1. LuAg4 (C2/m), neutral Lu vacancy, 30-atom cell, Ag-rich: r2SCAN+SOC (remark: doubtful: it includes the strain energy of another functional's geometry) defect formation energy 1.3 eV
2. tetragonal Cu2Sr5O8 (I4/mmm, no. 139), neutral vacancy on the Sr sublattice (VSr) (site 1 of 2), 45-atom cell, from the pure elements: vdW-DF-cx (remark: doubtful: it includes the strain energy of another functional's geometry) defect formation energy 6.5 eV
3. monoclinic H2Cu3O2F4 (P2_1/c, no. 14), Cl-for-O substitution (ClO), 1 in 8: r2SCAN+rVV10 (remark: not the ground state) net spin moment of the cell 11 μB, largest spin moment on one atom 0.744 μB
4. orthorhombic NbTi2Ge6(001) surface (C222, no. 21), 6.7 Å film: vdW-DF2 density of states within about 0.2 eV of the Fermi level 1.028 states/eV per atom
5. cubic AgHf2S4 (Fd-3m, no. 227), Au-for-Ag substitution (AuAg), 12.5% Au: HISS density of states within about 0.4 eV of the Fermi level 0.313 states/eV per atom
6. Cd2Zn5S5Se2 (R3m), neutral Zn vacancy (site 1 of 5), 42-atom cell: r2SCAN meta-GGA (remark: doubtful: the moment doesn't fit the electron count, so bands are partly filled on this k-mesh) net spin moment of the cell 1 μB, largest spin moment on one atom 0.144 μB
7. rhombohedral IrFe3Sc2 (R-3m, no. 166): HISS density of states within about 0.4 eV of the Fermi level 0.264 states/eV per atom, spin polarisation near the Fermi level 2.01 %, largest spin moment on one atom 3.139 μB
8. trigonal Ni5Ru2Ge2Si2 (P3m1, no. 156): HISS density of states within about 0.4 eV of the Fermi level 0.256 states/eV per atom
9. orthorhombic ZnCdGeO4 (Imma, no. 74), In-for-Zn substitution (InZn), 1 in 4: HSE06 hybrid DFT (remark: doubtful: it includes the strain energy of another functional's geometry) substitution energy 1.0 eV
10. rhombohedral CdI2 (R-3m, no. 166), 2D form, 2 layers: HISS theoretical band gap 3.7 eV [experiment: bulk CdI2 (phase not stated): band gap 3.5 eV]
11. trigonal SnAuSb (P3m1, no. 156), neutral Sb self-interstitial (Sb_i), 27-atom cell, from the pure elements: OFR2 (remark: doubtful: it includes the strain energy of another functional's geometry) defect formation energy 0.4 eV
12. trigonal HfRb2F6 (P-3m1, no. 164): N12-SX theoretical smallest direct gap 9.765 eV